Calculated properties

formula; system; functional; remark; result
a free-standing (110) film of 8 cation layers cut from tetragonal (P42/nmc) HfO2; indexed on a 3.6 × 3.6 × 5.2 Å cell, bare; r2SCAN on r2SCAN+rVV10 geometries; "not checked against measurements; it may have no barrier to the lower form; only metastable"; "surface energy (mean of both faces) 1.9 J m⁻²; energy measured from that of the bulk P21/c monoclinic structure 524.5 meV per cation; magnitude of the vacuum-level step across the film 0.01 eV"
vacuum-separated ZrO₂ (111) slab containing 5 cation layers and constructed from the monoclinic structure (space group P21/c); after replacement of 4 O with 4 NH per 49 Å² on each of the two surfaces; r2SCAN on r2SCAN+rVV10 geometries; not checked against measurements; "surface energy (mean of both faces, relative to the crystal and free NH3 and H2O at 0 K) 2.8 J m⁻²; excess energy over the bulk monoclinic (P21/c) polymorph and free NH₃ and H₂O molecules at 0 K 874.6 meV per cation; energy of reaction of the bare film with NH₃ to release H₂O, per O replaced by NH (exothermic if negative) 1.153 eV"